{"compound": "wurtzite Al0.67Sc0.33N with Lu on 16.7% of the cation sites", "system": "stress-free, one quasi-random Al24Sc16Lu8N48 cell", "method": "r2SCAN+rVV10", "density [g cm⁻³]": 4.820, "effective polar-mode frequency perpendicular to the c-axis [cm^-1]": 576, "effective polar optical phonon frequency parallel to the c axis [cm^-1]": 425}